Computed values

r2SCAN+U predicts that triclinic VZnP2O7 in P-1 has an electron mass (at 8° from [01−1]) of 0.47 m_e, an electron mass (at 10° from a) of 0.53 m_e and an electron mass (at 16° from [011]) of 0.59 m_e.
r2SCAN+rVV10 gives orthorhombic SnZrNiS3 in Cmcm a reflectance (450 nm) of 43 %, a reflectance (550 nm) of 43 %, a reflectance (633 nm) of 47 % and a reflectance (650 nm) of 48 %.
r2SCAN+rVV10 predicts that triclinic Sb8Se3S9 in P-1 has an elastic constant (C11) of 92.3 GPa, an elastic constant (C12) of 26.7 GPa, an elastic constant (C13) of 17.3 GPa, an elastic constant (C22) of 46.4 GPa, an elastic constant (C23) of 14.2 GPa and an elastic constant (C33) of 34.1 GPa.
r2SCAN+U+rVV10 predicts that KTl3Mn2Cl9 in P-3m1 has a magnetisation of 0.25 T and a spin polarisation at Fermi level of 100 %.
r²SCAN predicts that hexagonal Au3Ir2Ti3 in P-62m has a bulk modulus of 186 GPa.
r²SCAN predicts that hexagonal IrRhMg4Ge2 in P-6m2 has an interband ε2 (3 eV) of 9.4 and an interband ε2 (5 eV) of 7.9.
r²SCAN gives monoclinic Zn4AgRh in C2/m a field gradient Vzz (Rh) of 3.43 ×10²¹ V/m², a field gradient's asymmetry (Rh) of 0.27, a field gradient Vzz (Ag) of -1.57 ×10²¹ V/m² and a field gradient's asymmetry (Ag) of 0.44.
r²SCAN gives orthorhombic SnZn5Pr2 in Cmcm a states at the Fermi level per eV per atom of its element (Pr 5d) of 0.90, a states at the Fermi level per eV per atom of its element (Zn 3d) of 0.008, a states at the Fermi level per eV per atom of its element (Sn 5s) of 0.008 and a states at the Fermi level per eV per atom of its element (Sn 5p) of 0.22.
r2SCAN+rVV10 gives monoclinic Pu2Na3SbSe6 in C2/m a sizes of spin moments (with spin-orbit coupling, Pu) of 4.64 μB and a net spin moment (with spin-orbit coupling) of 9.70 μB per formula unit.
r2SCAN+U gives monoclinic CrB2F8 in C2/c a mean spins with what they induce (Cr) of 4 μB.
r²SCAN gives rhombohedral Al7Ag2Y2Ca in R-3m an interband ε2 (3 eV) of 16 and an interband ε2 (5 eV) of 5.6.
r²SCAN predicts that orthorhombic ZnIr4B3 in Pmmm has an electrons per atom (filled shells, Ir 5d) of 7.9, a band centre from the Fermi level (filled shells, Ir 5d) of -3.95 eV, an electrons per atom (filled shells, Zn 3d) of 10, a band centre from the Fermi level (filled shells, Zn 3d) of -7.58 eV, an electrons per atom (filled shells, B 2p) of 2.5 and a band centre from the Fermi level (filled shells, B 2p) of -5.45 eV.